First-principles data

Task: estimate the DFT (LDA) result for Na2MgZnAs2 (space group P-4m2) (remark: without LO-TO splitting).
Answer: top zone-centre optical mode 313 cm-1

Q: What does SevenNet-l3i5 (machine-learned potential) give for CaMnF4 (space group I4/mcm) (-2.4% biaxial strain in the (001) plane) (remark: without LO-TO splitting)?
A: The top zone-centre optical mode is 406 cm-1.

Task: estimate the DFT-PBEsol result for ordered Hf0.75Zr0.25O2 (space group No. 25) (at 4 GPa) (remark: without LO-TO splitting).
Answer: top zone-centre optical mode 694 cm-1

Q: What does vdW-DF give for MgO3Ta (space group No. 221) (remark: without LO-TO splitting)?
A: The top zone-centre optical mode is 615 cm-1.

Q: What does DFT (r2SCAN) give for Hg2SeTe (space group P3m1) (remark: without LO-TO splitting)?
A: The top zone-centre optical mode is 158 cm-1.

Task: estimate the DFT-PBEsol result for anti-CdI2-type ditantalum carbide ((0001)-plane biaxial strain: -2.4%) (remark: without LO-TO splitting).
Answer: top zone-centre optical mode 698 cm-1

Q: What does MACE-MPA-0 (machine-learned potential) give for BAlSb2 (space group P-4m2) (+1.2% uniaxial strain along [110]) (remark: without LO-TO splitting)?
A: The top zone-centre optical mode is 405 cm-1.

Task: estimate the DFT-PBEsol result for Pb3Si (space group No. 115) (remark: without LO-TO splitting).
Answer: top zone-centre optical mode 265 cm-1